Simulation summary

Crystal; Case; Theory; Remark; Result
non-crystalline In–Ga–Zn oxide with [In]:[Ga]:[Zn] = 4:1:1; O atom (neighbours In at 2.12 Å (which has 5 O), In at 2.15 Å (5 O), In at 2.17 Å (5 O), In at 2.20 Å (5 O)), quenched sample no. 1, free of defects, convolved with a 1 eV broadening function, energies calibrated on the observed peak of ZnO; LAK with a full core hole on r2SCAN geometries; "such values missed their lab check; a learned potential made the glass"; "E_onset (O K-edge, σ = 0.25 Mb) 531.74 eV; center of gravity of the O K-edge absorption from 528 to 548 eV 538.52 eV; E_peak (O K-edge XAS, peak 1 of 3) 533.5 eV; energy of the 2nd of 3 maxima in the oxygen K-edge X-ray absorption spectrum 539.9 eV; energy of the 3rd of 3 peaks in the O K-edge XAS spectrum 547.0 eV"
amorphous In-Ga-Zn oxide (In:Ga:Zn = 5:1:6); O atom (neighbours In at 2.09 Å (which has 5 O), In at 2.18 Å (6 O), In at 2.21 Å (5 O), Zn at 2.25 Å (4 O)), defect-free, quenched sample 3, rearranged to a lower form, 1 eV broadening, energy scale calibrated to ZnO's measured peak; LAK with a full core hole on r2SCAN geometries; "such values missed their lab check; a learned potential made the glass"; "E_onset (O K-edge, σ = 0.25 Mb) 531.30 eV; center of gravity of the O K-edge absorption from 528 to 548 eV 538.01 eV; E_peak (O K-edge XAS, peak 1 of 3) 533.1 eV; energy of the 2nd of 3 maxima in the oxygen K-edge X-ray absorption spectrum 535.5 eV; energy of the 3rd of 3 peaks in the O K-edge XAS spectrum 545.0 eV"
amorphous InGaZnO4 of low density (4.75 g/cm³); O atom (neighbours Zn at 2.05 Å (which has 5 O), In at 2.18 Å (5 O), In at 2.21 Å (6 O), In at 2.31 Å (6 O)), defect-free, quenched sample 1, rearranged to a lower form, 1 eV broadening, energy scale calibrated to ZnO's measured peak; LAK with a full core hole on r2SCAN geometries; "such values missed their lab check; a learned potential made the glass"; "E_onset (O K-edge, σ = 0.25 Mb) 531.31 eV; center of gravity of the O K-edge absorption from 528 to 548 eV 538.13 eV; E_peak (O K-edge XAS, peak 1 of 2) 533.3 eV; energy of the 2nd of 2 maxima in the oxygen K-edge X-ray absorption spectrum 538.9 eV"
a-In-Zn-O (cation ratio In:Zn = 1:1); O atom (neighbours In at 2.05 Å (which has 5 O), In at 2.05 Å (5 O), In at 2.08 Å (6 O)), quenched sample no. 2, free of defects, convolved with a 1 eV broadening function, energies calibrated on the observed peak of ZnO; r2SCAN with a full core hole; "such values missed their lab check; a learned potential made the glass"; "E_onset (O K-edge, σ = 0.25 Mb) 531.66 eV; center of gravity of the O K-edge absorption from 528 to 548 eV 538.47 eV; E_peak (O K-edge XAS, peak 1 of 3) 535.0 eV; energy of the 2nd of 3 maxima in the oxygen K-edge X-ray absorption spectrum 538.5 eV; energy of the 3rd of 3 peaks in the O K-edge XAS spectrum 545.5 eV"